We ran GLLB-SC on HgZnS2 (P3m1) and found that its average electron effective mass is 0.12 m_0.
Experimentally, LaH2 (Fm-3m) has a formation enthalpy of -201.3 kJ/mol (cubic, 298 K). We ran revPBE+D3(BJ) on fluorite-type LaH$_{2}$ and found that its formation energy is -0.63 eV atom⁻¹.
We ran PBE+D3(BJ) on the (100) surface of MgZnO2 (Pmn21) (9.9 Å film) and found that its ionization potential (IP) is 5.64 eV.
Measurements on LiF (Fm-3m) find an electron affinity of 1 eV (nanostructure, 15 nm nanocrystalline film on Si(001), not epitaxial, (e). We ran PBE on a (110)-oriented surface of LiF (lithium fluoride) (9.9 Å thick film) and found that its CBM depth below vacuum is 1.04 eV.
When trigonal In$_{2}$GaAs$_{2}$Sb (P3m1) is calculated with MACE-MPA-0 (machine-learned potential), the atomic volume is 30.0 Å³ per atom.
When a neutral Se vacancy in InGaSeTe (P-6m2) (32-atom cell, from the pure elements) is calculated with PET-OMAD-S (machine-learned potential) (remark: doubtful: it includes the strain energy of another functional's geometry), the formation energy E$_{f}$ is 2.01 eV.
When a (110)-oriented surface of tetragonal NbP (niobium phosphide) (I4$_{1}$md) (7.1 Å thick film) is calculated with PW91 (remark: doubtful: it includes the strain energy of another functional's geometry), the surface energy σ is 2.16 J m⁻².
When $\mathrm{Pb_{Ga}}$ (site 2 of 3) in rhombohedral ordered Ga$_{1.5}$Al$_{0.5}$S$_{3}$ (R3) (1-in-9 replacement) is calculated with PBE (remark: doubtful), the total magnetization of the cell is 0.140 μB and the largest atomic spin magnetic moment is 0.022 μB.